reaction Rh(MeCp)(chd)* → Rh(cyclo[C(CH2)CHCHCHCH])(chd)* + H* on Rh(111) precovered with 7.6 O per nm², 1.57 nm² cell, chd: 1,3-cyclohexadiene / rev-vdW-DF2 (remark: this method missed its lab check on clean surfaces' barriers; the layer has a lower arrangement that the search missed; the barrier may be too high, as the path starts above the reactants' lowest state; the layer rearranges into a higher form than its reference, and a lower one may exist; the search may have missed a lower arrangement of the layer; any barrier to entering the layer is left out) / energy of the transition state relative to the gas-phase reactant: -0.29 eV
I loss from adsorbed SiH2I2 to give SiH2I* and I* on Co/Si-terminated CoSi(100) with 20.5 atoms/nm² of predeposited Co, lateral cell area: 1.17 nm² / rev-vdW-DF2 (remark: this method missed its lab check on clean surfaces' barriers; further bonds break past the saddle) / energy of the transition state relative to the gas-phase reactant: -1.40 eV
dissociation of adsorbed AlH(CH3)2 into adsorbed AlH(CH3) and CH3 on the Al/Ir-terminated IrAl(110) surface bearing 2.9 PF3 per nm², lateral cell area: 1.02 nm² / rev-vdW-DF2 (remark: this method missed its lab check on clean surfaces' barriers; the layer rearranges into a higher form than its reference, and a lower one may exist) / energy of the transition state relative to the gas-phase reactant: -2.23 eV
decomposition of surface-bound CH3CH2I to surface-bound CH2CH2I and H on Ru(0001) with 5.9 coadsorbed Cl atoms per nm², lateral cell area: 1.02 nm² / optB88-vdW//rev-vdW-DF2 (remark: the same calculation in rev-vdW-DF2 missed its lab check on clean surfaces' barriers; the barrier may be too high, as the path starts above the reactants' lowest state; any barrier to entering the layer is left out) / energy of the transition state relative to the gas-phase reactant: -0.03 eV
TiI4* → TiI3* + I* step on Al-terminated Al3Ti(110) at a CH3CH(CH2)CH3 precoverage of 3.6 nm⁻², lateral cell area: 1.4 nm² / rev-vdW-DF2 (remark: this method missed its lab check on clean surfaces' barriers; any barrier to entering the layer is left out) / energy of the transition state relative to the gas-phase reactant: 0.19 eV
the reaction WOCl4* → WCl4* + O* on Si-terminated tetragonal WSi2(112) precovered with 14.5 Si per nm², 1.24 nm² cell / r²SCAN+rVV10//rev-vdW-DF2 (remark: the same calculation in rev-vdW-DF2 missed its lab check on clean surfaces' barriers; the barrier may be too high, as the path starts above the reactants' lowest state; the saddle has no imaginary mode on a rigid slab; the search may have missed a lower arrangement of the layer; further bonds break past the saddle) / energy of the transition state relative to the gas-phase reactant: -1.65 eV
SiH3Cl* → SiH2Cl* + H* on F-precovered, Si-terminated TaSi2(10-12) (15.7 F/nm²), lateral cell area: 1.53 nm² / optB88-vdW//rev-vdW-DF2 (remark: the same calculation in rev-vdW-DF2 missed its lab check on clean surfaces' barriers; the layer has a lower arrangement that the search missed; the surface itself rearranges; counts from the reactant's rearranged layer; the top may be too high, as its layer is in a higher form than the reactant's; the search may have missed a lower arrangement of the layer; may include a further rebuilding of the surface; the saddle is mainly another motion than the bond's breaking) / energy of the transition state relative to the gas-phase reactant: 0.94 eV
reaction Co(iPr-dad)2* → Co(CH3CH(CH3)NCHCNCH(CH3)CH3)(iPr-dad)* + H* on Si-terminated CoSi2(111) precovered with 0.7 iPr-dad per nm², 1.49 nm² cell, iPr-dad: 1,4-diisopropyl-1,4-diazabutadiene / r²SCAN+rVV10//rev-vdW-DF2 (remark: the same calculation in rev-vdW-DF2 missed its lab check on clean surfaces' barriers; any barrier to entering the layer is left out) / energy of the transition state relative to the gas-phase reactant: -0.16 eV
reaction AlI3* → AlI2* + I* on Al-terminated γ-TiAl(110) precovered with 8.8 CH3 per nm², lateral cell area: 1.37 nm² / rev-vdW-DF2 (remark: this method missed its lab check on clean surfaces' barriers; the layer has a lower arrangement that the search missed; the barrier may be too high, as the path starts above the reactants' lowest state; the saddle has no imaginary mode on a rigid slab; the surface itself rearranges; the search may have missed a lower arrangement of the layer; may include a further rebuilding of the surface; the layer is metastable) / energy of the transition state relative to the gas-phase reactant: -0.31 eV
the reaction N2H4* → 2 NH2* on Mo(321) precovered with 6.3 I per nm², 1.11 nm² cell / rev-vdW-DF2 (remark: this method missed its lab check on clean surfaces' barriers; the barrier may be too high, as the path starts above the reactants' lowest state; any barrier to entering the layer is left out) / energy of the transition state relative to the gas-phase reactant: -0.68 eV
elementary step Ru(CO)5* → Ru(CO)4* + CO* over the Al termination of RuAl(100) in the presence of preadsorbed hydrogen (16.1 atoms/nm²), lateral cell area: 1.61 nm² / RPBE//rev-vdW-DF2 (remark: any barrier to entering the layer is left out) / energy of the transition state relative to the gas-phase reactant: -0.35 eV
the reaction Al(Me-amd)(C2H5)2* → Al(C2H5)2* + Me-amd* on Al/Cu-terminated θ-CuAl2(101), Me-amd: N,N'-dimethylacetamidinate / RPBE//rev-vdW-DF2 / energy of the transition state relative to the gas-phase reactant: 0.38 eV
SiH2Cl2* → SiH2Cl* + Cl* on Mo-precovered, Si-terminated Mo3Si(110) (17.7 Mo/nm²), lateral cell area: 1.35 nm² / optB88-vdW//rev-vdW-DF2 (remark: the same calculation in rev-vdW-DF2 missed its lab check on clean surfaces' barriers; a reactant or product has no intact minimum; further bonds break past the saddle) / energy of the transition state relative to the gas-phase reactant: -1.20 eV
chlorine loss from adsorbed SiH2Cl2 (SiH2Cl2* → SiH2Cl* + Cl*) on the Si-terminated C54-TiSi2(111) slab carrying 3.7 preadsorbed N(CH3)2/nm², lateral cell area: 1.36 nm² / RPBE//rev-vdW-DF2 (remark: the layer rearranges into a higher form than its reference, and a lower one may exist; any barrier to entering the layer is left out) / energy of the transition state relative to the gas-phase reactant: 1.98 eV
the reaction NiCp(NO)* → Ni(NO)* + (Cp)* on Ni/Si-terminated NiSi(111) precovered with 2.6 N(CH3)2 per nm², 1.16 nm² cell / rev-vdW-DF2 (remark: this method missed its lab check on clean surfaces' barriers; the layer rearranges into a higher form than its reference, and a lower one may exist; the path may rise further; only an estimate, as no saddle converged) / energy of the transition state relative to the gas-phase reactant: -0.54 eV
the reaction Sc(Me-amd)Cp2* → ScCp2* + Me-amd* on Al/Sc-terminated Al3Sc(111) precovered with 10.3 Sc per nm², 2.03 nm² cell, Me-amd: N,N'-dimethylacetamidinate / r²SCAN+rVV10//rev-vdW-DF2 (remark: the same calculation in rev-vdW-DF2 missed its lab check on clean surfaces' barriers; the barrier may be far too high, as the path may not begin at the reactant's lowest pose) / energy of the transition state relative to the gas-phase reactant: -3.20 eV
the reaction SiH2I2* → SiHI2* + H* on Ru/Si-terminated CsCl-type RuSi(110) precovered with 12.3 O per nm², 0.97 nm² cell / r²SCAN+rVV10//rev-vdW-DF2 (remark: the same calculation in rev-vdW-DF2 missed its lab check on clean surfaces' barriers; the layer has a lower arrangement that the search missed; the surface itself rearranges; counts from the reactant's rearranged layer; the search may have missed a lower arrangement of the layer; may include a further rebuilding of the surface) / energy of the transition state relative to the gas-phase reactant: 0.37 eV
reaction Ir(hfac)(CO)2* → Ir(hfac)(CO)* + CO* on Ir(211) precovered with 7.7 NH per nm², 1.82 nm² cell, hfac: hexafluoroacetylacetonate / r²SCAN+rVV10//rev-vdW-DF2 (remark: the same calculation in rev-vdW-DF2 missed its lab check on clean surfaces' barriers; the top lies below the separated reactants or products) / energy of the transition state relative to the gas-phase reactant: -2.21 eV
the reaction SiHCl3* → SiCl3* + H* on Si-terminated NiSi2(111) precovered with 8.7 Cl per nm², 1.15 nm² cell / RPBE//rev-vdW-DF2 (remark: the barrier may be too high, as the path starts above the reactants' lowest state; the surface itself rearranges; the layer rearranges into a higher form than its reference, and a lower one may exist) / energy of the transition state relative to the gas-phase reactant: 3.83 eV
the reaction RhCl(CO)2* → RhCl(CO)* + CO* on Si-terminated MnP-type RhSi(011) (axes b < a < c) precovered with 12.6 H per nm², 1.58 nm² cell / r²SCAN+rVV10//rev-vdW-DF2 (remark: the same calculation in rev-vdW-DF2 missed its lab check on clean surfaces' barriers; the barrier may be too high, as the path starts above the reactants' lowest state; the saddle has no imaginary mode on a rigid slab; the layer rearranges into a higher form than its reference, and a lower one may exist) / energy of the transition state relative to the gas-phase reactant: -1.09 eV / energy of the transition state less that on the clean surface, both relative to the gas: 2.19 eV
SiH3CH3* → CH3* + SiH3* on tetragonal MoSi2(112) (Si-terminated) with 6.5 Br/nm² preadsorbed, lateral cell area: 1.24 nm² / RPBE//rev-vdW-DF2 (remark: the layer has a lower arrangement that the search missed; the surface itself rearranges; the layer rearranges into a higher form than its reference, and a lower one may exist) / energy of the transition state relative to the gas-phase reactant: 3.69 eV / energy of the transition state less that on the clean surface, both relative to the gas: 2.07 eV
HCl* decomposition into Cl* + H* on aluminum/rhodium-terminated RhAl(110) with 6.9 Cl per nm² already adsorbed, lateral cell area: 1.01 nm² / r²SCAN+rVV10//rev-vdW-DF2 (remark: the same calculation in rev-vdW-DF2 missed its lab check on clean surfaces' barriers; any barrier to entering the layer is left out) / energy of the transition state relative to the gas-phase reactant: -0.13 eV